DFT results

Within r²SCAN, Hf_{Ga}-Zn_{Ga} in monoclinic gallium(III) oxide (most stable configuration of each charge state) (remark: the supercell may bias an open shell's anisotropy; not checked against measurements) is found to have a sensitivity of the defect formation energy to biaxial tensile strain in the (001) plane, charge state +1, electron chemical potential at the VBM of -208 meV/% and a strain derivative of the defect formation energy under uniaxial tension along [100], charge state +1, Fermi level at the VBM of -59 meV/%.
Within r²SCAN, the recoil ejection of H from the surface of initially bare Cu(111), then modified (added H: 27.3 per nm²) (kick along the outward normal to the H atom, which has 3 H-Cu bonds to the surface and is outermost, 0.66 nm² cell at 0 K) is found to have a mean H–Cu anchoring bond length, pre-kick of 1.69 angstrom, a q_Bader of the kicked H (before the kick) of -0.24 e and a mean partial charge from Bader analysis on the copper attached to it before momentum transfer of 0.33 e.